monoclinic O2Zr, Pd_Zr, net spin 1 μB at charge +1 and 0 μB at charge 0; HSE06 hybrid DFT (remark: the same atoms are lower as another defect; the host also self-traps holes; from an extrapolated curve; such barriers missed their lab check, and real ones can be far lower); classical hole capture barrier at charge 0 from the configuration coordinate diagram: 0.03 eV; hole capture barrier from Marcus theory (initial charge state 0): 0.03 eV
bilayer of H-WSTe (S-W-Te from the bottom) in AbA AbA stacking, sites lettered from the bottom, anions in capitals; r²SCAN+rVV10 (remark: not checked against measurements; rough, as the gap is nearly or fully closed); energy measured from that of the AbA BcB registry: 79.24 meV per unit cell; interlayer gap Δz between the interfacial atomic planes: 3.937 Å; Δφ (electrostatic potential in vacuum, above minus below): 2740.9 mV